Calculated properties

1. Li2MnSiSe4 in I-42m, +2.25% biaxial strain in the (001) plane: HSE06 lattice constant a 5.789 Å, lattice constant c 11.30 Å, density 3.619 g/cm³, mean distance to the nearest neighbour 2.390 Å, shortest distance from Mn to its first shell of neighbours 2.623 Å, longest distance from Mn to its first shell of neighbours 2.623 Å